Calculated properties

crystal; space group; case; method; remark; result
C15 NbCo₂; -; under uniaxial strain of -3% in the [001] direction; PET-OMat-S (machine-learned potential); -; "strain energy 9.115 meV per atom; longitudinal stress in uniaxial tension (+) or compression (−) -7.675 GPa"
hexagonal TaCu₅; No. 189; under uniaxial strain of +3% in the [0001] direction; ADP (force field); doubtful: it relaxed to a cell whose proportions differ from the given one's by over 8%; "strain energy 4.811 meV per atom; longitudinal stress in uniaxial tension (+) or compression (−) 3.621 GPa"
C2N4O4Te3; C2/c; +2.4% uniaxial strain along [010], other dimensions held; rVV10; -; "strain energy 1.774 meV per atom; longitudinal stress in uniaxial tension (+) or compression (−) 1.319 GPa"
La2CdPtO6; R-3; +2.4% uniaxial strain along [1-100], other dimensions held; DFT (r2SCAN); -; "strain energy 4.953 meV per atom; longitudinal stress in uniaxial tension (+) or compression (−) 5.099 GPa"
rhombohedral NBT; No. 146; (0001) in-plane biaxial strain of -1.2%; PET-OMAD-S (machine-learned potential); -; "strain energy 3.310 meV per atom; average in-plane stress (σ_xx + σ_yy)/2 (tensile > 0) -3.908 GPa"
hexagonal trilithium nitride; No. 191; (0001) in-plane biaxial strain of -1%; AM05; -; "strain energy 1.195 meV per atom; average in-plane stress (σ_xx + σ_yy)/2 (tensile > 0) -1.618 GPa"
Mg3Pd4Ga2; P-3m1; -1.2% biaxial strain in the (0001) plane; HSE12; doubtful; strain energy 3.250 meV per atom
Tl3AsSe3; R3m; +2.25% uniaxial strain along [1-100]; PET-OMAD-S (machine-learned potential); -; "strain energy 0.390 meV per atom; longitudinal stress in uniaxial tension (+) or compression (−) 0.194 GPa"
hexagonal Fe₃Ir; No. 194; +3% (0001) biaxial strain, out-of-plane dimension fixed; MACE-MPA-0 (machine-learned potential); -; "strain energy 12.94 meV per atom; average in-plane stress (σ_xx + σ_yy)/2 (tensile > 0) 5.698 GPa"
MnP-type molybdenum monoarsenide; -; (001) in-plane biaxial strain of -1%; CHGNet 0.3.0 (machine-learned potential); -; "strain energy 1.011 meV per atom; average in-plane stress (σ_xx + σ_yy)/2 (tensile > 0) -0.971 GPa"
rhombohedral indium(III) fluoride; No. 167; -3% (0001) biaxial strain, out-of-plane dimension fixed; MACE-MPA-0+D3(BJ) (machine-learned potential); -; "strain energy 3.491 meV per atom; average in-plane stress (σ_xx + σ_yy)/2 (tensile > 0) -1.349 GPa"
tetragonal Cd₅S₄Se; No. 87; under uniaxial strain of +2% in the [001] direction; DFT-LDA; -; "strain energy 2.651 meV per atom; longitudinal stress in uniaxial tension (+) or compression (−) 2.071 GPa"
antiperovskite Sr₃SnO; No. 221; -3% (001) biaxial strain, out-of-plane dimension fixed; DFT-LDA; -; "strain energy 21.21 meV per atom; average in-plane stress (σ_xx + σ_yy)/2 (tensile > 0) -4.873 GPa"
orthorhombic Cs₄Ag₂PAs; No. 38; (100) in-plane biaxial strain of +0.8%; PET-MAD-S 1.6 (machine-learned potential); -; "strain energy 0.489 meV per atom; average in-plane stress (σ_xx + σ_yy)/2 (tensile > 0) 0.262 GPa"
tetragonal In₈As₇Sb; No. 115; (001) in-plane biaxial strain of +1.2%; hybrid DFT (HSE06); doubtful: the k-mesh, or the interpolation on it, may be too coarse; "strain energy 2.860 meV per atom; average in-plane stress (σ_xx + σ_yy)/2 (tensile > 0) 1.186 GPa"
CdHg3S2Te2; R3m; +2% uniaxial strain along [1-100]; MS-PBEl; -; "strain energy 1.312 meV per atom; longitudinal stress in uniaxial tension (+) or compression (−) 0.763 GPa"
chalcopyrite copper gallium disulfide; No. 122; (110) in-plane biaxial strain of -3.6%; PET-OMAD-S (machine-learned potential); -; "strain energy 22.80 meV per atom; average in-plane stress (σ_xx + σ_yy)/2 (tensile > 0) -5.630 GPa"
rhombohedral In₅N₂As₂Sb; No. 160; [0001] axis strained by +2%, remaining dimensions unchanged; SOGGA; -; "strain energy 3.613 meV per atom; longitudinal stress in uniaxial tension (+) or compression (−) 2.565 GPa"
triclinic Pb₄Cu₄TeSSe₄; No. 2; (100) in-plane biaxial strain of +1.2%; vdW-DF3-opt2; -; "strain energy 0.548 meV per atom; average in-plane stress (σ_xx + σ_yy)/2 (tensile > 0) 0.387 GPa"
monoclinic Ti₂NbTe₄; No. 12; (001) in-plane biaxial strain of +0.75%; PET-OMat-S (machine-learned potential); -; "strain energy 1.006 meV per atom; average in-plane stress (σ_xx + σ_yy)/2 (tensile > 0) 0.857 GPa"
trigonal In₃AlP₂Sb₂; No. 156; +1% (101̄0) biaxial strain, out-of-plane dimension fixed; LAK; -; "strain energy 1.900 meV per atom; average in-plane stress (σ_xx + σ_yy)/2 (tensile > 0) 1.164 GPa"
KNbO3; P4mm; +2% biaxial strain in the (110) plane; DFT (r2SCAN); -; "strain energy 7.017 meV per atom; average in-plane stress (σ_xx + σ_yy)/2 (tensile > 0) 4.463 GPa"
trigonal Mg₃HgZn₄Se₈; No. 156; -3% (0001) biaxial strain, out-of-plane dimension fixed; DFT (r2SCAN); -; "strain energy 19.63 meV per atom; average in-plane stress (σ_xx + σ_yy)/2 (tensile > 0) -4.399 GPa"
trigonal In₂TiF₆; No. 164; under uniaxial strain of +2.4% in the [11̄00] direction; DFT (PBEsol); -; "strain energy -0.247 meV per atom; longitudinal stress in uniaxial tension (+) or compression (−) -0.115 GPa"
trigonal Pt₅S₈Se₂; No. 164; under uniaxial strain of +2% in the [11̄00] direction; r²SCAN+D3(BJ); -; "strain energy 3.728 meV per atom; longitudinal stress in uniaxial tension (+) or compression (−) 3.188 GPa"
Ni3Cu2Zn3; Immm; +1.5% biaxial strain in the (001) plane; PET-OMat-S (machine-learned potential); -; "strain energy 4.720 meV per atom; average in-plane stress (σ_xx + σ_yy)/2 (tensile > 0) 4.042 GPa"
orthorhombic silicon(IV) selenide; -; (001) in-plane biaxial strain of -1.5%; rev-vdW-DF2; -; "strain energy 1.480 meV per atom; average in-plane stress (σ_xx + σ_yy)/2 (tensile > 0) -0.480 GPa"
cubic TaRhNi₄; No. 216; (111) in-plane biaxial strain of -2%; PET-OMat-S (machine-learned potential); -; "strain energy 13.57 meV per atom; average in-plane stress (σ_xx + σ_yy)/2 (tensile > 0) -9.216 GPa"
TiZnAl; P63/mmc; +2% uniaxial strain along [1-100]; DFT (PBEsol); -; "strain energy 3.616 meV per atom; longitudinal stress in uniaxial tension (+) or compression (−) 3.769 GPa"
tetragonal NaCu₂VS₄; No. 111; [110] axis strained by +2.4%, remaining dimensions unchanged; SevenNet-l3i5 (machine-learned potential); -; "strain energy 1.931 meV per atom; longitudinal stress in uniaxial tension (+) or compression (−) 1.025 GPa"
hexagonal Y₃Sc₃RhPbSi; No. 174; (0001) in-plane biaxial strain of -2.4%; DFT (PBEsol); -; "strain energy 9.143 meV per atom; average in-plane stress (σ_xx + σ_yy)/2 (tensile > 0) -2.509 GPa"
rhombohedral RbCeS₂; No. 166; +2.25% [112̄0]/[0001] shear strain; PET-OMat-S (machine-learned potential); -; "strain energy 0.911 meV per atom; shear stress τ 0.420 GPa"